crystal  system  theory  remark  result
non-crystalline In–Ga–Zn oxide with [In]:[Ga]:[Zn] = 5:1:6  Zn atom (bonded to 4 O; 3.86 Å from the defect) at an O vacancy (charge +2; the missing O was bonded to 3 In and 1 Zn; nearest metals In at 2.4 Å, In at 2.5 Å, Zn at 2.7 Å, In at 2.9 Å and Zn at 3.1 Å)  HSE06 on r²SCAN geometries  such values missed their lab check; a learned potential made the glass  ⁶⁷Zn NQCC (C_Q) -13.4 MHz
non-crystalline In–Ga–Zn oxide with [In]:[Ga]:[Zn] = 1:3:2  Zn atom (bonded to 4 O; 3.44 Å from the defect) at an O vacancy holding one H (charge +1; as H on metal; the missing O was bonded to 3 Ga and 1 Zn; nearest metals Ga at 1.8 Å, Ga at 2.2 Å, Ga at 2.3 Å, Zn at 2.3 Å and Ga at 2.9 Å)  r2SCAN  such values missed their lab check; a learned potential made the glass  ⁶⁷Zn NQCC (C_Q) 43.1 MHz; electric field gradient asymmetry parameter 0.23
amorphous In-Ga-Zn oxide (In:Ga:Zn = 1:1:4)  Zn atom (bonded to 4 O; 2.68 Å from the defect) at an O vacancy holding two H (charge 0; as two H on metals; the missing O was bonded to 2 Ga and 1 Zn; nearest metals Zn at 1.9 Å, Ga at 1.9 Å, Ga at 2.1 Å, Ga at 3.0 Å and Ga at 3.1 Å)  r2SCAN  such values missed their lab check; a learned potential made the glass; includes a lasting rearrangement of the glass  ⁶⁷Zn NQCC (C_Q) 36.3 MHz; electric field gradient asymmetry parameter 0.16
indium zinc oxide (amorphous, 1 In per 3 Zn)  Zn atom (bonded to 4 O; 3.74 Å from the defect) at interstitial H (charge -1; as H on metal; nearest metals Zn at 1.6 Å, Zn at 1.7 Å, In at 2.7 Å, Zn at 2.7 Å and In at 2.8 Å)  r2SCAN  such values missed their lab check; a learned potential made the glass; usually not the lowest form at this charge  ⁶⁷Zn NQCC (C_Q) 20.1 MHz; electric field gradient asymmetry parameter 0.66
non-crystalline In–Ga–Zn oxide with [In]:[Ga]:[Zn] = 1:1:2  Zn atom (bonded to 4 O; 2.59 Å from the defect) at an O vacancy holding two H (charge +2; as one H on metal and a hydroxyl; the missing O was bonded to 2 In and 2 Zn; nearest metals In at 2.0 Å, Zn at 2.5 Å, In at 2.8 Å, Zn at 3.1 Å and Zn at 3.5 Å)  HSE06 on r²SCAN geometries  such values missed their lab check; a learned potential made the glass  ⁶⁷Zn NQCC (C_Q) -19.7 MHz
amorphous phase of InGaZnO<sub>4</sub> (270 K/ps quench)  Zn atom (bonded to 5 O; 3.91 Å from the defect) at interstitial H (charge -1; as H on metal; nearest metals Ga at 1.7 Å, Zn at 1.8 Å, Zn at 2.6 Å, In at 3.0 Å and Ga at 3.1 Å)  r2SCAN  such values missed their lab check; a learned potential made the glass; usually not the lowest form at this charge  ⁶⁷Zn NQCC (C_Q) 25.5 MHz; electric field gradient asymmetry parameter 0.52
non-crystalline In–Ga–Zn oxide with [In]:[Ga]:[Zn] = 2:1:3  Zn atom (bonded to 5 O; 2.49 Å from the defect) at interstitial H (charge +1; as a hydroxyl; nearest metals In at 2.3 Å, Zn at 2.5 Å, In at 2.6 Å, Zn at 3.0 Å and In at 3.1 Å)  HSE06 on r²SCAN geometries  such values missed their lab check; a learned potential made the glass  ⁶⁷Zn NQCC (C_Q) -17.7 MHz
non-crystalline In–Ga–Zn oxide with [In]:[Ga]:[Zn] = 4:2:3  Zn atom (bonded to 4 O at 1.91 to 2.00 Å), melt-quench model no. 2, without defects  LAK on r²SCAN geometries  such values missed their lab check; a learned potential made the glass  ⁶⁷Zn NQCC (C_Q) 20.4 MHz
indium zinc oxide (amorphous, 1 In per 5 Zn)  Zn atom (bonded to 4 O; 3.01 Å from the defect) at interstitial H (charge -1; as a hydroxyl; nearest metals Zn at 2.4 Å, Zn at 2.4 Å, Zn at 2.6 Å, Zn at 2.8 Å and Zn at 2.9 Å)  LAK on r²SCAN geometries  such values missed their lab check; a learned potential made the glass; it may ionize in a larger cell; metals trap two of the electrons, and in HSE06 such forms are almost never as stable as charge +1; includes a lasting rearrangement of the glass  ⁶⁷Zn NQCC (C_Q) 8.8 MHz
non-crystalline In–Ga–Zn oxide with [In]:[Ga]:[Zn] = 1:4:1  Zn atom (bonded to 5 O at 1.95 to 2.33 Å), melt-quench model no. 2, without defects  HSE06 on r²SCAN geometries  such values missed their lab check; a learned potential made the glass  ⁶⁷Zn NQCC (C_Q) -15.9 MHz
gallium zinc oxide (amorphous, 1 Ga per 2 Zn)  Zn atom (bonded to 4 O at 1.91 to 2.06 Å), melt-quench model no. 1, without defects  HSE06 on r²SCAN geometries  such values missed their lab check; a learned potential made the glass  ⁶⁷Zn NQCC (C_Q) 23.4 MHz
non-crystalline In–Ga–Zn oxide with [In]:[Ga]:[Zn] = 3:1:2  Zn atom (bonded to 4 O at 1.89 to 2.02 Å), melt-quench model no. 1, without defects  r2SCAN  such values missed their lab check; a learned potential made the glass  ⁶⁷Zn NQCC (C_Q) 17.9 MHz; electric field gradient asymmetry parameter 0.19